First-principles data

Formula & Symmetry & System & Theory & Result \\
\hline
CaScB4 & P6/mmm & Zr substituting for Sc, 1 in 4 & HSE06 & electronic density of states near the Fermi level (within about 0.4 eV) 0.169 states/eV per atom \\
Al3 Cu1 Pd4 & P4/mmm & point defect Pd$_\text{Al}^{×}$ (14-fold site), 32-atom cell & r2SCAN & electronic density of states near the Fermi level (within about 0.4 eV) 0.331 states/eV per atom \\
Hf3 Te2 & I4/mmm & - & BEEF-vdW & electronic density of states near the Fermi level (within about 0.4 eV) 0.638 states/eV per atom \\
Fe1 Pt1 Ta4 & P4/mcc & point defect Pt$_\text{Ta}^{×}$, 24-atom cell & r2SCAN+rVV10 & electronic density of states near the Fermi level (within about 0.4 eV) 0.814 states/eV per atom \\
Cu3Al & Pmmn & Mg substituting for Al, 1 in 8 & r2SCAN+SOC & electronic density of states near the Fermi level (within about 0.4 eV) 0.295 states/eV per atom \\
Ba4Zn4N & I4/mmm & neutral Zn interstitial, 36-atom cell & r2SCAN+D4+SOC & electronic density of states near the Fermi level (within about 0.4 eV) 0.639 states/eV per atom \\
Al3NAsSb & Cm & - & r2SCAN & electronic density of states near the Fermi level (within about 0.4 eV) 0.178 states/eV per atom \\
Al1 C2 Sb1 Zr4 & P$\bar{6}$m2 & point defect Zr$_\text{Sb}^{×}$, 32-atom cell & optB88-vdW & electronic density of states near the Fermi level (within about 0.4 eV) 0.506 states/eV per atom \\
Co5 Ir1 Ti6 & Immm & - & SOGGA & electronic density of states near the Fermi level (within about 0.4 eV) 1.065 states/eV per atom; spin polarization near the Fermi level 16.48 %; largest local magnetic moment (spin contribution) 0.939 μB \\
Pd14AuBi & P4/mmm & neutral Pd vacancy (site 2 of 5), 32-atom cell & r2SCAN+SOC & electronic density of states near the Fermi level (within about 0.4 eV) 1.233 states/eV per atom \\
Ba1 Ga3 In4 & P4/mmm & point defect Sr$_\text{Ba}$, 1 in 4 & PBEsol & electronic density of states near the Fermi level (within about 0.4 eV) 0.338 states/eV per atom \\
N1 Ti4 & Cmmm & point defect N$_\text{i}^{×}$, 30-atom cell & AM05 & electronic density of states near the Fermi level (within about 0.4 eV) 0.868 states/eV per atom \\
C3 Si8 Sn3 & Cm & point defect Vac$_\text{Si}^{×}$ (site 3 of 8), 42-atom cell & HSE06 & electronic density of states near the Fermi level (within about 0.4 eV) 0.184 states/eV per atom \\
WMoS2Te2 & P21/m & I substituting for S (next to 3 W), 1 in 8 & optB88-vdW & electronic density of states near the Fermi level (within about 0.4 eV) 0.378 states/eV per atom \\
Ir3 W2 Zn1 & P4/mmm & point defect Cd$_\text{Zn}$, 1 in 4 & vdW-DF-cx & electronic density of states near the Fermi level (within about 0.4 eV) 0.497 states/eV per atom \\
orthorhombic Pt$_{3}$Si & - & point defect Co$_\text{Pt}$ (site 2 of 2), 1 in 24 & r2SCAN+rVV10 & electronic density of states near the Fermi level (within about 0.4 eV) 0.320 states/eV per atom; spin polarization near the Fermi level -6.63 %; total magnetic moment per cell 1.702 μB; largest local magnetic moment (spin contribution) 1.831 μB \\
Fe3Si & Fm-3m & Mn substituting for Fe (next to 4 Fe and 4 Si), 16.7% Mn & AM05 & electronic density of states near the Fermi level (within about 0.4 eV) 0.958 states/eV per atom; spin polarization near the Fermi level 29.36 %; total magnetic moment per cell 7.083 μB; largest local magnetic moment (spin contribution) 2.274 μB \\
Ta5Mo3 & C2/m & - & r2SCAN+SOC & electronic density of states near the Fermi level (within about 0.4 eV) 0.781 states/eV per atom \\
La4B2O4N & Cm & - & TPSS & electronic density of states near the Fermi level (within about 0.4 eV) 0.335 states/eV per atom \\
ordered Ir$_{3}$Sn$_{0.5}$Ge$_{0.5}$ & I$\bar{4}$2m & - & PBEsol & electronic density of states near the Fermi level (within about 0.4 eV) 0.690 states/eV per atom \\
As3 Sc8 Se4 & C2/m & point defect Al$_\text{As}$ (site 2 of 2), 1 in 6 & r2SCAN+SOC & electronic density of states near the Fermi level (within about 0.4 eV) 0.466 states/eV per atom \\
ordered La$_{7}$In$_{0.5}$Al$_{0.5}$ & P4/mmm & - & r2SCAN & electronic density of states near the Fermi level (within about 0.4 eV) 1.319 states/eV per atom \\
Pd5 V3 & Cmmm & point defect Ti$_\text{V}$ (next to 8 Pd and 4 V), 1 in 12 & optPBE-vdW & electronic density of states near the Fermi level (within about 0.4 eV) 1.179 states/eV per atom \\
Mo1 Ta7 & P4/mmm & point defect Re$_\text{Mo}$, 1 in 4 & r2SCAN+SOC & electronic density of states near the Fermi level (within about 0.4 eV) 1.146 states/eV per atom \\